Simulation summary

* AuCu4 (Immm, orthorhombic): BEEF-vdW (remark: doubtful: it includes the strain energy of another functional's geometry) formation energy from the elements 0.02 eV/atom
* TaVN (P3m1): PET-OMat-S (machine-learned potential) formation energy from the elements -0.87 eV/atom
* Ba2NiPd3P8 (P-4m2): PBEsol formation energy from the elements -0.74 eV/atom
* InSn (P-6m2, hexagonal): LDA (remark: doubtful: it includes the strain energy of another functional's geometry) formation energy from the elements 0.03 eV/atom